First-principles data

At the HSE06 ΔSCF on r²SCAN+rVV10 geometries level, a surface Hf atom (bonded to 6 O, and to Cl of the adsorbate; 1.4 Å below the adsorbate-free surface's top heavy atom; one of 4 alike) beside reacted WCl6 (split into Cl5W (on Hf and O) and Cl (on Hf)) on pristine (-111) facet of m-HfO2 (coverage 0.76 per nm²) (remark: its lab check passed, but had no case like this; other products may be lower; less sure for a transition metal in a compound) shows a ΔEB(Hf 4f7/2) relative to the substrate line of -0.02 eV.